## ZnAg2SiSe4 in #7
r²SCAN results
net moment: 0.00 μB per atom

## AlPd6V in #123
PBEsol results
shear modulus: 89 GPa
Young's modulus: 233 GPa

## SrSiTeO6 in P312
r²SCAN results
lattice thermal conductivity along a at 300 K by the Boltzmann equation in r2SCAN: 12.84 W/(m K)
lattice thermal conductivity along b at 300 K by the Boltzmann equation in r2SCAN: 12.84 W/(m K)
lattice thermal conductivity along c at 300 K by the Boltzmann equation in r2SCAN: 6.29 W/(m K)
free path beyond which half of the heat is carried at 300 K by the Boltzmann equation in r2SCAN: 34.9 nm
mean lattice thermal conductivity with one isotope of each element at 300 K by the Boltzmann equation in r2SCAN: 10.79 W/(m K)
share of the heat-carrying phonons' scattering that is by four-phonon collisions at 300 K by the Boltzmann equation in r2SCAN: 5.2 %

## PbSn3O8 in P3221
r²SCAN results
electrons' distance to the next band at their edge: 1.34 eV
holes' least distance to the next band, among the states near their edge: 0.01 eV
hole mass in the lightest direction: 1.64 mₑ
distance from the holes' edge to the other spin's: 0.00 eV
holes' distance to the next band at their edge: 0.08 eV

## Ga3Fe2Ge in #227
r²SCAN results
net moment: 0.00 μB per atom

## HgCu2GeTe2Se2 in #5
HSE06 results
energy of formation: -0.29 eV per atom

## CdHgO2 in #12
r²SCAN results
density: 8.97 g/cm³
energy above competing phases: -16 meV/atom

## Ba2CuAs2O8 in #12
r²SCAN results
density: 4.56 g/cm³
energy above competing phases: 4 meV/atom
cohesive energy: 4.82 eV/atom